AM05+U run on CsRbLi₂Zn₂O₄ in C222, orthorhombic finished: average ε_∞ = 3.537, long-wavelength index of refraction (isotropic average) = 1.881